| compound | system | functional | remark | result |
|---|---|---|---|---|
| bare Ir(111) surface | Cl atom (bonded to 3 Ir of the surface) of the adsorbed product of the step HfCl4 → HfCl3* + Cl*, surface coverage 0.98 nm⁻² | PBEsol ΔSCF on r2SCAN+rVV10 geometries | its lab check passed, but had no case like this; the product may have lower forms | Cl 2p3/2 core-electron binding energy (CEBE) from EF on a scale anchored to one measured line 198.88 eV |
| bare Mo(110) | Cl atom (in ClMoO; bonded to Mo, and to Mo of the surface) of reacted MoOCl4 (split into ClMoO (on Mo) and 3 × Cl (on Mo)), coverage 0.89 per nm² | RPBE ΔSCF on r2SCAN+rVV10 geometries | its lab check passed, but had no case like this; other products may be lower | Cl 2p3/2 core-electron binding energy (CEBE) from EF on a scale anchored to one measured line 198.89 eV |
| clean RuAl(110) surface | Cl atom (bonded to 2 Ru and Al of the surface) of reacted SiMe3Cl (split into C2H6Si (on Ru), CH3 (on Ru) and Cl (on Al and Ru)), surface coverage 1.00 nm⁻² | PBEsol ΔSCF on r2SCAN+rVV10 geometries | its lab check passed, but had no case like this; other products may be lower | Cl 2p3/2 core-electron binding energy (CEBE) from EF on a scale anchored to one measured line 198.95 eV |
| hydroxylated monoclinic ZrO2(-111), with 4.5 bridging OH per nm² | Cl atom (bonded to Zr of the surface; accepting 2 H bonds from O) of reacted SiMe3Cl (split into C3H9Si (on O) and Cl (on Zr)), coverage 0.75 per nm² | r2SCAN ΔSCF on r2SCAN+rVV10 geometries | its lab check passed, but had no case like this; other products may be lower | BE(Cl 2p3/2) relative to E_vac of the surface prior to adsorption (single-line experimental calibration) 202.64 eV |
| bare monoclinic HfO2(-111) | Cl atom (bonded to Zr, and to Hf of the surface; one of 2 alike) of intact adsorbed ZrCl4, coverage 0.76 per nm² | r2SCAN ΔSCF on r2SCAN+rVV10 geometries | its lab check passed, but had no case like this; partly dissociated, with a bond stretched by over 18% | BE(Cl 2p3/2) relative to E_vac of the surface prior to adsorption (single-line experimental calibration) 203.75 eV |
| clean amorphous InGaZnO4 surface | Cl atom (bonded to Zr, and to Ga of the surface) of intact adsorbed ZrCl4, surface coverage 0.86 nm⁻² | r2SCAN ΔSCF on r2SCAN+rVV10 geometries | its lab check passed, but had no case like this; one small patch, and a learned potential made the glass | BE(Cl 2p3/2) relative to E_vac of the surface prior to adsorption (single-line experimental calibration) 204.66 eV |
| Ru(0001)-(2×2) with 0.25 ML of O in hcp sites | Cl atom (bonded to 3 Ru of the surface) of reacted MoCl5 (split into Cl4Mo (on Ru) and Cl (on Ru)), surface coverage 0.99 nm⁻² | RPBE ΔSCF on r2SCAN+rVV10 geometries | its lab check passed, but had no case like this; other products may be lower | Cl 2p3/2 core-electron binding energy (CEBE) from EF on a scale anchored to one measured line 198.45 eV |
| β-Si3N4(0001) termination carrying 6.0 NH2 + 6.0 NH per nm² | Cl atom (bonded to Ta; accepting an H bond from N; one of 4 alike) of intact adsorbed TaCl5, surface coverage 0.67 nm⁻² | r2SCAN ΔSCF on r2SCAN+rVV10 geometries | its lab check passed, but had no case like this; a bond of the surface opens | BE(Cl 2p3/2) relative to E_vac of the surface prior to adsorption (single-line experimental calibration) 202.00 eV |
| amorphous Al2O3 with 7.2 OH per nm² | Cl atom (bonded to Hf, and to Al of the surface) of intact adsorbed HfCl4, coverage 0.90 per nm² | PBEsol ΔSCF on r2SCAN+rVV10 geometries | its lab check passed, but had no case like this; one small patch, and a learned potential made the glass; the surface is metastable, as it has a lower form; a bond of the surface opens | BE(Cl 2p3/2) relative to E_vac of the surface prior to adsorption (single-line experimental calibration) 203.75 eV |
| clean anatase TiO2(101) | Cl atom (bonded to Ti of the surface) of the adsorbed product of the step HfCl4 → HfCl3* + Cl*, surface coverage 0.86 nm⁻² | PBEsol ΔSCF on r2SCAN+rVV10 geometries | its lab check passed, but had no case like this; the product may have lower forms | BE(Cl 2p3/2) relative to E_vac of the surface prior to adsorption (single-line experimental calibration) 203.23 eV |
| amorphous SiO2 with 4.1 OH per nm² | Cl atom (in Cl2Hf; bonded to Hf; one of 2 alike) of the adsorbed product of the step O-H* + O-HfCl3* → (O)2HfCl2* + HCl (earlier: HfCl4 binds at O-H and loses Cl as HCl), coverage 0.69 per nm² | r2SCAN ΔSCF on r2SCAN+rVV10 geometries | its lab check passed, but had no case like this; one small patch, and a learned potential made the glass; the surface is metastable, as it has a lower form; the product may have lower forms | BE(Cl 2p3/2) relative to E_vac of the surface prior to adsorption (single-line experimental calibration) 205.36 eV |
| clean NiAl(110) surface | Cl atom (bonded to Mo) of intact adsorbed MoOCl4, surface coverage 1.08 nm⁻² | RPBE ΔSCF on r2SCAN+rVV10 geometries | its lab check passed, but had no case like this; may be in another magnetic state; at best metastable, as a reacted form is lower; a charge-transfer final state, so the main line may lie higher | Cl 2p3/2 core-electron binding energy (CEBE) from EF on a scale anchored to one measured line 197.63 eV |
| bare Al(111) surface | Cl atom (bonded to Al of the surface; Cl-surface Al 2.09 Å) of the adsorbed product of the step MoO2Cl* → MoO2* + Cl* (earlier: MoO2Cl2 dissociates at its bond to Cl), surface coverage 0.91 nm⁻² | r2SCAN ΔSCF on r2SCAN+rVV10 geometries | its lab check passed, but had no case like this; the product may have lower forms | Cl 2p3/2 core-electron binding energy (CEBE) from EF on a scale anchored to one measured line 199.22 eV |
| bare CoSi2(111), ending in a Si-Co-Si trilayer | Cl atom (bonded to Si and Co of the surface) of reacted SiH3Cl (split into SiH3 (on Co and Si) and Cl (on Co and Si)), coverage 0.91 per nm² | PBEsol ΔSCF on r2SCAN+rVV10 geometries | its lab check passed, but had no case like this; other products may be lower | Cl 2p3/2 core-electron binding energy (CEBE) from EF on a scale anchored to one measured line 198.88 eV |
| Si(100)-(2×1) with two F atoms per dimer, one at each end | Cl atom (in Cl2HSi; bonded to Si; one of 2 alike) of reacted SiHCl3 (split into Cl2FHSi (with F from the slab, with no bond to the surface) and Cl (on Si)), surface coverage 0.85 nm⁻² | PBEsol ΔSCF on r2SCAN+rVV10 geometries | its lab check passed, but had no case like this; other products may be lower | BE(Cl 2p3/2) relative to E_vac of the surface prior to adsorption (single-line experimental calibration) 205.84 eV |
| bare Rh(111) surface | Cl atom (bonded to Si; one of 2 alike) of intact adsorbed Si2Cl6, surface coverage 1.01 nm⁻² | PBEsol ΔSCF on r2SCAN+rVV10 geometries | its lab check passed, but had no case like this; at best metastable, as a reacted form is lower; a charge-transfer final state, so the main line may lie higher | Cl 2p3/2 core-electron binding energy (CEBE) from EF on a scale anchored to one measured line 199.67 eV |
| bare Cu(111) surface | Cl atom (bonded to Zr, and to Cu of the surface; one of 4 alike) of intact adsorbed ZrCl4, surface coverage 1.14 nm⁻² | RPBE ΔSCF on r2SCAN+rVV10 geometries | its lab check passed, but had no case like this | Cl 2p3/2 core-electron binding energy (CEBE) from EF on a scale anchored to one measured line 198.46 eV |
| clean (010)-oriented NiSi surface (Pnma convention, b shorter than a and c) | Cl atom (bonded to Ta, and to Ni of the surface; Cl-Ta 2.44 Å, Cl-surface Ni 2.31 Å) of intact adsorbed TaCl5, surface coverage 0.89 nm⁻² | RPBE ΔSCF on r2SCAN+rVV10 geometries | its lab check passed, but had no case like this; the thin slab distorts; the surface is metastable, as it has a lower form; at best metastable, as a reacted form is lower | Cl 2p3/2 core-electron binding energy (CEBE) from EF on a scale anchored to one measured line 198.82 eV |